DFT results

Q: What does rev-vdW-DF2 give for TeSeO$_{6}$ (R$\bar{3}$, rhombohedral) (uniaxially strained by -1.2% along [0001])?
A: The volume is 11 Å³ per atom.

Task: estimate the rVV10 result for Pd5SnSe2 (I4/mmm) (-3% biaxial strain in the (001) plane).
Answer: volume 18 Å³ per atom